We ran r2SCAN+rVV10 on r2SCAN geometries on one impact of a neutral 25 eV Xe atom on Si(100)-(2×1), with one F on each dimer atom (incident along the normal, aimed at a point 0.1 Å from the highest Si atom, on a line that passes 0.59 Å from F 1.5 Å above the top and 0.10 Å from Si at the top, slab at 0 K) (remark: not checked against measurements; one trajectory, not a mean) and found that its E_final − E_initial (relaxed slab + outgoing species at rest vs. untouched slab + free projectile) is 6.67 eV.